We ran HSE06 on r2SCAN geometries on an O atom (bonded to 2 In and 1 Ga; 2.93 Å from the defect) at an O vacancy (charge +2; the missing O was bonded to 1 In and 3 Zn; nearest metals Zn at 2.1 Å, In at 2.2 Å, Zn at 2.7 Å, Zn at 2.8 Å and Ga at 3.3 Å) in low-density amorphous InGaZnO$_4$ (5.53 g/cm³) (remark: such values missed their lab check; a learned potential made the glass) and found that its NQCC C_Q for ¹⁷O is 5.65 MHz. When the S–Ir pair (neutral atoms, isolated) (lowest electronic state found, relative to the separate atoms) is calculated with scalar-relativistic ωB97M-V (remark: not checked against measurements), the potential energy of interaction with the atoms 0.3 Å apart is 7221.7 eV, the potential energy of interaction with the atoms 0.35 Å apart is 4842.5 eV, the potential energy of interaction with the atoms 0.4 Å apart is 3356.3 eV, the potential energy of interaction with the atoms 0.45 Å apart is 2371.2 eV, the potential energy of interaction with the atoms 0.5 Å apart is 1707.4 eV and the potential energy of interaction with the atoms 0.6 Å apart is 943.6 eV. We ran binary-encounter-Bethe (BEB) theory on Hartree-Fock orbitals with an ωB97M-V threshold on gaseous ReF2 (name: rhenium difluoride) (remark: not checked against measurements; Hartree-Fock's electronic state may differ from DFT's) and found that its total ionization cross section at an incident electron energy of 70 eV is 6.43 Å², its total ionization cross section at an incident electron energy of 100 eV is 6.65 Å², its total ionization cross section at an incident electron energy of 200 eV is 5.86 Å², its total ionization cross section at an incident electron energy of 500 eV is 3.76 Å² and its total ionization cross section at an incident electron energy of 1000 eV is 2.37 Å². We ran PBEsol on the band of the skeletal bend at Si bonded to C, two O and Si (mixed with the skeletal bend at Si bonded to four Si; the higher in wavenumber of 2 such; one mode per cell) at the reacting site after the step Si-H* + Si(nPr)(OMe)3 → Si-Si(nPr)(OMe)2* + MeOH on (2×1)-reconstructed Si(100) surface with each dimer atom capped by a single H (1.2 nm² cell) (remark: the product may have lower forms) and found that its band position (harmonic approximation) is 401 cm⁻¹. We ran r2SCAN+rVV10 on a full inhibitor layer of acetic acid (bound by AcOH → C2H3O2* + ½ H2) on pristine TiN(100) (1.78 nm² cell, 5.6 molecules per nm²) and found that its maximum pinhole diameter after loss of the most weakly bound molecule is 4.1 Å, its projected vdW area of the molecules per unit surface area, overlaps counted once is 0.87, its widest opening diameter is 1.7 Å and its mean top-atom height of the adsorbed molecules above the surface is 4.5 Å. We ran one-shot HSE06 on r2SCAN+rVV10 orbitals and geometries on a vacuum-separated HfO$_2$ (100) slab containing 8 cation planes and constructed from the non-centrosymmetric orthorhombic structure (space group Pca2_1) (polar axis c, bare) (remark: not checked against measurements) and found that its surface formation energy (mean of both faces) is 1.54 J m⁻², its energy with respect to the bulk monoclinic (P21/c) phase is 375.3 meV per cation and its ΔE$_{bulk}$ of the parent phase relative to the m-phase (P21/c) is 71.9 meV per cation. When BH$_2$F* → BHF* + H* on Mo(321) is calculated with harmonic transition-state theory on optB88-vdW//rev-vdW-DF2 (remark: the same calculation in rev-vdW-DF2 missed its lab check on barriers), the log10(k$_1$/s⁻¹), forward step, T = 200 °C is 12.2, the log10(k$_1$/s⁻¹), forward step, T = 300 °C is 12.4, the log10(k$_1$/s⁻¹), forward step, T = 400 °C is 12.5, the log10 of the backward rate constant in site⁻¹ s⁻¹ at 300 °C and unit coverages is 7.4 and the log10 of the reactive uptake coefficient per gas-surface collision at T = 300 °C is 0.0. When the gas-phase reaction TiH4 + H2S → TiH3(SH) + H2 is calculated with r2SCAN-D4//ωB97M-V (remark: not checked against measurements; the reactants first form a complex; a lower saddle may have been missed; the barrier from the reactants' complex may be much higher), the single-step enthalpy barrier at 298 K from separated reactants is -50.1 kJ/mol. We ran HSE06 + Boltzmann transport with a constant mean free path on TiRuGe in Ima2, orthorhombic (r2SCAN structure, axes c < a < b) (remark: the same calculation in r2SCAN missed its lab check; so anisotropic that a polycrystal's value can lie far from the mean) and found that its ordinary low-field Hall coefficient R$_H$ for B ∥ a at 295 K (negative for electrons) is 0.697 ×10⁻¹⁰ m³/C, its low-field Hall coefficient R$_0$ for H ∥ b at T = 295 K is 16.2 ×10⁻¹⁰ m³/C, its weak-field ordinary Hall constant at 295 K for a c-axis field (positive if hole-like) is -10.7 ×10⁻¹⁰ m³/C and its directional mean of the ordinary Hall coefficient for ω$_{cτ}$ ≪ 1 at 295 K (R$_H$ < 0 for electrons) is 2.06 ×10⁻¹⁰ m³/C. When the gas-phase formation of Cu(SiCl$_3$) and SiCl$_4$ from CuCl and Si$_2$Cl$_6$ by silylation is calculated with transition-state theory with Eckart tunneling on r2SCAN-D4//ωB97X-D3(BJ) (remark: not checked against measurements; overstated, as the saddle lies below the reactants), the log₁₀[k$_∞$(100 °C)/(cm³ molec⁻¹ s⁻¹)] is -9.6, the log₁₀[k$_∞$(200 °C)/(cm³ molec⁻¹ s⁻¹)] is -9.5, the log₁₀[k$_∞$(300 °C)/(cm³ molec⁻¹ s⁻¹)] is -9.6 and the log₁₀[k$_∞$(400 °C)/(cm³ molec⁻¹ s⁻¹)] is -9.8. When an F atom (bonded to Al and Ru of the surface; one of 2 alike) of reacted CF3 (split into CF (on Ru) and 2 × F (on Al and Ru)) on bare RuAl(110) (coverage 1.00 per nm²) is calculated with r2SCAN on r2SCAN+rVV10 geometries (remark: other products may be lower), the ground-state QTAIM charge of F is -0.84 e, the Bader charge on F in the core-hole state, including the charge of the hole is -0.11 e and the adsorbate's uptake of Bader electrons in response to core ionisation (overstates the charge transfer) is 0.35. We ran r2SCAN+rVV10 on the reaction Si-O + H2O → Si-OH + H-O of one molecule with one Si-O bond in amorphous-phase SiO$_2$ (at one 1.62 Å bond picked as typical, with the attacked Si bonded to 4 O, and the leaving O to 2 Si at an angle of 128° to the bond, with the molecule beside it, before it reacts) (remark: a learned potential made the glass) and found that its d(Si–O) between the attacked and leaving atoms is 1.63 Å, its Si–O_mol distance at the attacked Si is 3.46 Å, its d(O_molecule–H_transferred) is 0.97 Å and its distance between the leaving-group oxygen and the transferring hydrogen is 2.17 Å. We ran r2SCAN on a Ga atom (bonded to 4 O; 3.85 Å from the defect) at an O vacancy (charge 0; the missing O was bonded to 3 In and 1 Ga; nearest metals In at 1.3 Å, Ga at 2.0 Å, In at 2.4 Å, In at 2.5 Å and Zn at 3.1 Å) in amorphous In-Ga-Zn oxide (In:Ga:Zn = 1:2:1) (remark: not checked against measurements; a learned potential made the glass; with the core hole its sign may differ) and found that its initial-state Ga 1s binding energy relative to the average for gallium in the defect-free film is -0.19 eV and its ΔE$_B$(Ga 1s, initial state) with respect to the same site in the defect-free cell is -0.09 eV. When the gas-phase reaction Mg(SMe)2 → Mg(SMe) + SMe is calculated with PBE0-D3(BJ), the Mg-L bond length in the reactant (L = leaving ligand, bound through S) is 2.284 Å, the Σ(Wiberg-Mayer bond orders) to the leaving ligand is 0.48, the compliance-based force constant of the bond that breaks is 164 N/m, the total Bader charge of the departing ligand in the reactant complex is -0.79 e and the electronic dissociation energy to unrelaxed fragments is 307 kJ/mol. We ran r2SCAN on an O atom (bonded to 1 In and 3 Ga; to 3 Ga without the defect; 3.77 Å from the defect) at interstitial H (charge -1; as a hydroxyl; nearest metals Ga at 2.4 Å, In at 2.5 Å, In at 2.8 Å, Ga at 2.9 Å and Ga at 3.0 Å) in amorphous In-Ga oxide (In:Ga = 1:2) (remark: not checked against measurements; a learned potential made the glass; it may ionize in a larger cell; metals trap two of the electrons, and in HSE06 such forms are almost never as stable as charge +1; without the cell's charged background, about 0.2 eV higher per unit of positive charge; with the core hole its sign may differ) and found that its initial-state O 1s binding energy relative to the average for oxygen in the defect-free film is 0.28 eV and its ΔE$_B$(O 1s, initial state) with respect to the same site in the defect-free cell is 0.19 eV. When Fe replacing Ga in beta-Ga$_2$O$_3$ in C2/m, monoclinic (on the 4i site with 6 O neighbours at a mean 2.00 Å) is calculated with r2SCAN with HSE06 band edges (remark: less sure for a partly filled d or f shell; the host's gap may be too narrow; this method missed its lab check), the (+/0) CTL above the VBM is 1.37 eV, the donor ionization energy (+/0) is 2.83 eV, the acceptor ionization energy (0/-) is 4.00 eV and the (0/-) CTL below the CBM is 0.19 eV. In the lab, Ga2O3 (β, C2/m) shows a defect level below the conduction band of 0.8 eV (single crystal, for Fe, acceptor, Fe on Ga site, E2 electron trap, approximate) and a defect level below the conduction band of 0.8 eV (for Fe, deep acceptor, mainly on octahedral Ga(II) site). We ran r2SCAN+rVV10//rev-vdW-DF2 on the reaction TiH(N(CH3)2)2Cl* → Ti(N(CH3)2)2Cl* + H* on Al-terminated γ-TiAl(110) (remark: this method puts whole depositions too far uphill; the slab's lower magnetic state isn't used) and found that its reaction energy with each species adsorbed separately is -0.12 eV. We ran r2SCAN+rVV10 on the reaction Si-CH3 + HCl → Si-Cl + CH4 of one molecule with one Si-CH3 bond in methylated silica glass (SiCOH) with three Si atoms per methyl group (simulation cell Si$_{30}$C$_{10}$O$_{55}$H$_{30}$) (at one 1.84 Å bond picked as typical, with the attacked Si bonded to 3 O and 1 C, and the leaving C to 3 H and 1 Si at angles of 107°, 113° and 114° to the bond, at the transition state) (remark: the glass is a bond-switching model) and found that its Bader charge on the attacked Si atom is 3.17 e, its Bader charge on the leaving C atom is -0.54 e, its QTAIM charge of the molecule's Cl atom is -0.71 e and its AIM charge on the hydrogen atom being transferred is 0.15 e. When cyclo[CH2CH2CH2CH2CH2CH2CH2CH2] adsorbed on Cu(111) is calculated with rev-vdW-DF2 (remark: this method missed its lab check on binding energies), the free energy of adsorption with harmonic vibrational contributions at 200 °C and 10 Pa is 0.57 eV, the free energy of adsorption with harmonic vibrational contributions at 300 °C and 10 Pa is 0.82 eV and the free energy of adsorption with harmonic vibrational contributions at 400 °C and 10 Pa is 1.06 eV. We ran HSE06 on r2SCAN+rVV10 geometries on the polar Pca2₁ phase of ZrO$_2$ with 6.25 cat.% Gd and compensating vacancies on 1.56% of O sites ((001) film at -2% biaxial strain, one quasi-random Zr30Gd2O63 cell, lowest unconstrained path found for polarization reversal in 32 formula units) (remark: 4f levels left out) and found that its theoretical band gap (at the transition state) is 5.39 eV. We ran LDA on 2L InSe in the parallel AbbA BccB structure (under a vertical pressure of 4 GPa, sites lettered from the bottom, anions in capitals) (remark: not checked against measurements) and found that its van der Waals gap (distance between facing atomic planes) is 2.479 Å, its dipole potential step (upper vacuum relative to lower vacuum) is -23.4 mV, its rigid-layer shear (C) mode frequency is 25.1 cm⁻¹, its rigid-layer LBM frequency is 43.2 cm⁻¹ and its electrostatic potential offset Δφ of the upper layer relative to the lower (averaged over atomic positions) is -24.6 mV. We ran PBEsol on r2SCAN geometries on Mn migration by the vacancy mechanism in CuAl2 in I4/mcm (on Al's site, paired with a vacancy of Al) (remark: the same calculation in r2SCAN missed its lab check; an upper bound) and found that its activation energy of diffusion at a fixed vacancy concentration is 0.62 eV. We ran PBEsol on r2SCAN+rVV10 geometries on a free-standing (100)-cut slab of Pbca TiO$_2$ (brookite) containing 6 layers of metal atoms (indexed on a 9.2 × 5.4 × 5.1 Å cell, with 3 H2O taken up on each face per 28 Å² cell) (remark: not checked against measurements; some molecules are loosely bound and turn easily; sensitive to the arrangement of H) and found that its absolute value of the vacuum-level discontinuity across the film is 0.02 eV. When the (43$\bar{7}$3) twin boundary in ruthenium with the hexagonal close-packed structure is calculated with r2SCAN (remark: a lower structure may exist; may depend on the cell's size), the largest interstitial site radius, taken to the nearest atomic centre rather than the atom's surface is 2.16 Å.